Simulation summary

Within r2SCAN, a Ga dangling bond with three N back-bonds and added CH3 near the Si3N4 interface on the polar faces of GaN (0.6 Å into the GaN from interface 1, the Ga face, (0001), of GaN against Si3N4) (remark: one site in one model; its depth differs with its charge; this method missed its lab check) is found to have a C–H bond length in charge state 0 of 1.082 Å, a ν̃_harm(C-H), charge state 0 of 3150 cm⁻¹, an anharmonic C–H stretching frequency, charge state 0 of 3027 cm⁻¹, a harmonic C-D stretch wavenumber at charge state 0 of 2313 cm⁻¹ and an anharmonic C-D stretching frequency, charge state 0 of 2246 cm⁻¹.